With rev-vdW-DF2, we obtain for the reaction Rh(C2H4)2(acac)* → Rh(C2H4)(acac)* + C2H4* on Rh(211) precovered with 7.9 O per nm² (1.78 nm² cell, acac: acetylacetonate) (remark: this method missed its lab check on clean surfaces' barriers; the surface itself rearranges; any barrier to entering the layer is left out; DFT didn't follow the whole path) an Ea,app (from the gas-phase reactant) of -0.40 eV.

Calculations on the reaction CH3CH2I* → CH3CHI* + H* on Mo(110) precovered with 3.6 PF3 per nm² (1.12 nm² cell) with r2SCAN+rVV10//rev-vdW-DF2 (remark: the same calculation in rev-vdW-DF2 missed its lab check on clean surfaces' barriers; the path may rise further; any barrier to entering the layer is left out; only an estimate, as no saddle converged; further bonds break past the saddle; the top lies below the separated reactants or products) yield an Ea,app (from the gas-phase reactant) of -1.21 eV.